We ran RPBE on W at the coincidence interface of Ir(111) with N-terminated wurtzite AlN(000-1) (one solute atom per 0.77 nm², matched at 4:3 surface cells, rotated by 30°, AlN strained by 1% and 1%) (remark: not checked against measurements; an idealized interface, with no sites tried inside the AlN) and found that its E_seg,min (from a bulk Ir substitutional site, negative if bound) is -0.10 eV. When Ru at the Σ9 (221)[1-10] symmetric tilt grain boundary in fcc Ir (substituting on the most open Ir site, one solute atom per 0.89 nm²) is calculated with DFT-r2SCAN (remark: this method missed its lab check), the segregation energy from substitutional solution in bulk iridium (negative when the solute is bound) is 0.09 eV. We ran RPBE on Nb segregant at the Ti-terminated Ir(111)/TiN(111) coincidence interface (one solute atom per 1.02 nm², matched at 16:13 surface cells, rotated by 13.9°, TiN strained by 0.8% and 0.8%) (remark: not checked against measurements; an idealized interface, with no sites tried inside the TiN) and found that its E_seg,min (from a bulk Ir substitutional site, negative if bound) is 0.15 eV. When Co impurity at the coincidence interface of (111)-oriented Ir and (0001)-oriented Ti (most stable interstitial site, one solute atom per 1.02 nm², matched at 16:13 surface cells, rotated by 13.9°, Ti strained by 2.7% and 2.7%) is calculated with DFT-r2SCAN (remark: not checked against measurements; an idealized interface, with no sites tried inside the Ti; the interface's composition is only metastable; a lower structure may exist), the segregation energy from substitutional solution in bulk iridium (negative when the solute is bound) is 0.31 eV.